First-principles data

r2SCAN run on TaS3 (P-1, triclinic) (remark: only rough, in a semimetal) finished: ωp,mid/ωp,max (principal values) = 0.62
r2SCAN run on Sr2CaLaIr (P4/mmm, tetragonal) finished: ωp,mid/ωp,max (principal values) = 1, α_sol (flat surface) = 43 %, daylight transmittance at a film thickness of 10 nm = 41 %, Q_LSP (−ε′/ε″) at 633 nm = 0.26, R(633 nm) = 55 %, reflectance contrast between polarisations at 633 nm = 12 points
r2SCAN run on L21 Ru2TiAl finished: ωp,mid/ωp,max (principal values) = 1, α_sol (flat surface) = 48 %, daylight transmittance at a film thickness of 10 nm = 19 %, Q_LSP (−ε′/ε″) at 633 nm = 0.00, R(633 nm) = 48 %, reflectance contrast between polarisations at 633 nm = 0 points
r2SCAN run on CaNiIn2 (Cmcm) finished: ωp,mid/ωp,max (principal values) = 0.86, α_sol (flat surface) = 41 %, daylight transmittance at a film thickness of 10 nm = 26 %, Q_LSP (−ε′/ε″) at 633 nm = 0.00, R(633 nm) = 48 %, reflectance contrast between polarisations at 633 nm = 17 points
r2SCAN run on SnSF (P2_13, cubic) finished: ωp,mid/ωp,max (principal values) = 1, α_sol (flat surface) = 72 %, daylight transmittance at a film thickness of 10 nm = 88 %, Q_LSP (−ε′/ε″) at 633 nm = 0.00, R(633 nm) = 15 %, reflectance contrast between polarisations at 633 nm = 0 points
r2SCAN run on YTiN2 (R-3m, rhombohedral) finished: ωp,mid/ωp,max (principal values) = 0.91, α_sol (flat surface) = 49 %, daylight transmittance at a film thickness of 200 nm = 1 %, Q_LSP (−ε′/ε″) at 555 nm = 0.00, R(555 nm) = 19 %, reflectance contrast between polarisations at 555 nm = 0 points
r2SCAN run on Co2AlSi (Fm-3m, cubic) finished: ωp,mid/ωp,max (principal values) = 1, α_sol (flat surface) = 51 %, daylight transmittance at a film thickness of 10 nm = 38 %, Q_LSP (−ε′/ε″) at 250 nm = 0.00, R(250 nm) = 32 %, reflectance contrast between polarisations at 250 nm = 0 points
r2SCAN run on Na8CaPd (Cmcm) finished: ωp,mid/ωp,max (principal values) = 0.88, α_sol (flat surface) = 13 %, daylight transmittance at a film thickness of 10 nm = 75 %, Q_LSP (−ε′/ε″) at 633 nm = 4.88, R(633 nm) = 88 %, reflectance contrast between polarisations at 633 nm = 4 points
r2SCAN run on MgCu2 (P6_3/mmc, hexagonal) finished: ωp,mid/ωp,max (principal values) = 1, α_sol (flat surface) = 16 %, daylight transmittance at a film thickness of 10 nm = 37 %, Q_LSP (−ε′/ε″) at 800 nm = 4.05, R(800 nm) = 92 %, reflectance contrast between polarisations at 800 nm = 0 points
r2SCAN run on Cu14ZnSi4 (I-42d) finished: ωp,mid/ωp,max (principal values) = 0.99, α_sol (flat surface) = 34 %, daylight transmittance at a film thickness of 10 nm = 23 %, Q_LSP (−ε′/ε″) at 633 nm = 0.27, R(633 nm) = 59 %, reflectance contrast between polarisations at 633 nm = 0 points
r2SCAN run on Mg4Zr12C3N13 (R-3m, rhombohedral) finished: ωp,mid/ωp,max (principal values) = 1, α_sol (flat surface) = 54 %, daylight transmittance at a film thickness of 200 nm = 9 %, Q_LSP (−ε′/ε″) at 555 nm = 0.00, R(555 nm) = 9 %, reflectance contrast between polarisations at 555 nm = 0 points
r2SCAN+rVV10 run on ScSnS2 (R-3m, rhombohedral) finished: ωp,mid/ωp,max (principal values) = 1, α_sol (flat surface) = 57 %, daylight transmittance at a film thickness of 200 nm = 1 %, Q_LSP (−ε′/ε″) at 555 nm = 0.00, R(555 nm) = 27 %, reflectance contrast between polarisations at 555 nm = 22 points
r2SCAN+rVV10 run on Ca3Y2Te3Se2 (R3m, rhombohedral) (remark: only rough, in a semimetal) finished: ωp,mid/ωp,max (principal values) = 1
r2SCAN run on Sn4As2Te (R-3m, rhombohedral) finished: ωp,mid/ωp,max (principal values) = 0.96, α_sol (flat surface) = 25 %, daylight transmittance at a film thickness of 10 nm = 11 %, Q_LSP (−ε′/ε″) at 350 nm = 1.87, R(350 nm) = 78 %, reflectance contrast between polarisations at 350 nm = 3 points
r2SCAN run on Mg2Ga (Pnnm, orthorhombic) finished: ωp,mid/ωp,max (principal values) = 0.89, α_sol (flat surface) = 22 %, daylight transmittance at a film thickness of 10 nm = 11 %, Q_LSP (−ε′/ε″) at 633 nm = 1.07, R(633 nm) = 81 %, reflectance contrast between polarisations at 633 nm = 3 points
r2SCAN run on Ba2VMoO6 (Fm-3m, cubic) (remark: only rough, in a semimetal) finished: ωp,mid/ωp,max (principal values) = 1
r2SCAN run on CsAu2Cd2 (I4/mmm) finished: ωp,mid/ωp,max (principal values) = 1, α_sol (flat surface) = 42 %, Q_LSP (−ε′/ε″) at 1550 nm = 1.00, R(1550 nm) = 77 %, reflectance contrast between polarisations at 1550 nm = 22 points
r2SCAN+rVV10 run on Ho3AsSeS (P3m1, trigonal) finished: ωp,mid/ωp,max (principal values) = 1, α_sol (flat surface) = 43 %, daylight transmittance at a film thickness of 10 nm = 79 %, Q_LSP (−ε′/ε″) at 633 nm = 0.67, R(633 nm) = 38 %, reflectance contrast between polarisations at 633 nm = 20 points
r2SCAN run on CoGaGe (F-43m, cubic) finished: ωp,mid/ωp,max (principal values) = 1, α_sol (flat surface) = 38 %, daylight transmittance at a film thickness of 10 nm = 30 %, Q_LSP (−ε′/ε″) at 555 nm = 0.00, R(555 nm) = 47 %, reflectance contrast between polarisations at 555 nm = 0 points
r2SCAN run on SrPd2Al2 (I4/mmm) finished: ωp,mid/ωp,max (principal values) = 1, α_sol (flat surface) = 25 %, daylight transmittance at a film thickness of 10 nm = 50 %, Q_LSP (−ε′/ε″) at 633 nm = 1.79, R(633 nm) = 78 %, reflectance contrast between polarisations at 633 nm = 0 points
r2SCAN run on In5Ga2 (Ibam, orthorhombic) finished: ωp,mid/ωp,max (principal values) = 0.91, α_sol (flat surface) = 10 %, daylight transmittance at a film thickness of 10 nm = 13 %, Q_LSP (−ε′/ε″) at 633 nm = 2.46, R(633 nm) = 90 %, reflectance contrast between polarisations at 633 nm = 1 points
r2SCAN run on Zr2CN (R-3m, rhombohedral) finished: ωp,mid/ωp,max (principal values) = 1, α_sol (flat surface) = 42 %, daylight transmittance at a film thickness of 10 nm = 71 %, Q_LSP (−ε′/ε″) at 633 nm = 0.44, R(633 nm) = 38 %, reflectance contrast between polarisations at 633 nm = 5 points
r2SCAN run on VRuIr6 (P4_332, cubic) finished: ωp,mid/ωp,max (principal values) = 1, α_sol (flat surface) = 24 %, daylight transmittance at a film thickness of 10 nm = 9 %, Q_LSP (−ε′/ε″) at 633 nm = 0.42, R(633 nm) = 72 %, reflectance contrast between polarisations at 633 nm = 0 points
r2SCAN run on AgSb2As (P4mm) finished: ωp,mid/ωp,max (principal values) = 1, α_sol (flat surface) = 19 %, daylight transmittance at a film thickness of 200 nm = 0.00 %, Q_LSP (−ε′/ε″) at 555 nm = 1.20, R(555 nm) = 84 %, reflectance contrast between polarisations at 555 nm = 21 points